First-principles data

(110) tetragonal LaVO₄ surface, 10.5 Å film / r2SCAN meta-GGA / E_vac − E_CBM: 4.17 eV
Cs2RbI3 in I4/mmm, (110) surface, 11.3 Å film / HSE06@PBE / E_vac − E_CBM: 1.31 eV
1T-HfS2 in P-3m1, sheet, 3 layers / HSE06@PBE / E_vac − E_CBM: 4.84 eV
(010) CdZn₃O₄ surface in No. 8, 6.6 Å film / PBE0@PBE / E_vac − E_CBM: 4.34 eV